Simulation summary

Mg2Zn3STe4 (space group R3m); MACE-MPA-0+D3(BJ) (machine-learned potential); bulk modulus B_0 50 GPa